Simulation summary

With r2SCAN+rVV10, we obtain for Hg2BeTe3 [No. 9] a V/N of 29.9 Å³/atom.
Calculations on La3RhO6 [No. 148] with r2SCAN meta-GGA yield a V/N of 15.5 Å³/atom.